{"formula": "amorphous Ta2O5", "case": "reaction Ta-O + CH3OH → Ta-OCH3 + H-O of one molecule with one Ta-O bond, at one 2.11 Å bond picked as typical, with the attacked Ta bonded to 6 O, and the leaving O to 3 Ta at angles of 104° and 127° to the bond, with the molecule beside it, before it reacts", "xc": "r2SCAN+rVV10", "remark": "a learned potential made the glass; other bonds change too", "separation between the Ta under attack and the departing O [Å]": 2.06, "internuclear distance r between the attacked tantalum and the oxygen of the attacking molecule [Å]": 2.39, "internuclear distance r from the transferred H to the O of the attacking molecule [Å]": 1.00, "O(leaving)–H(transferred) distance [Å]": 2.41}